Simulation summary

* α-cristobalite SiO2(101) with 4.9 single silanols per nm², band of the O-H stretch of hydrogen-bonded OH bonded to Si (the higher in wavenumber of 2 such; one mode per cell) at the reacting site after the step Hf-O-H* + SiCl4 → Hf-O-SiCl3* + HCl (earlier: HfCl4 binds at O-H and loses Cl as HCl, then H2O replaces the grafted group's Cl with OH, releasing HCl (three times)), 1.6 nm² cell: r2SCAN+rVV10 (remark: not checked against measurements; the product may have lower forms) infrared band strength per cell for out-of-plane polarisation 230 km/mol
* hydroxylated α-Al2O3(0001), with 15.3 bridging OH per nm², band of the antisymmetric deformation of CH3 bonded to N (mixed with the antisymmetric deformation of CH3 bonded to Si; 4 modes per cell) at the reacting site after the step O-H* + SiMe2(NMe2)2 → O-SiMe2(NMe2)* + HNMe2, 1.4 nm² cell: PBEsol (remark: not checked against measurements; the product may have lower forms; rough, from few k-points) integrated IR absorption intensity per cell, summed over both in-plane polarisations 42 km/mol